[DFT (PBEsol)] ordered Sn₀.₂Si₀.₈C (P3m1), +1.5% uniaxial strain parallel to [112̄0]: lowest optical-branch frequency at the BZ center (negative for an imaginary mode) = 99.51 cm-1, mean high-frequency relative permittivity = 7.705, polarization-averaged long-wavelength refractive index = 2.776
[DFT (PBE)] Cl₂Co, sheet, uniaxially strained in-plane by +2%, normal to a shortest lattice vector, remaining dimensions unchanged: lowest optical-branch frequency at the BZ center (negative for an imaginary mode) = 146.6 cm-1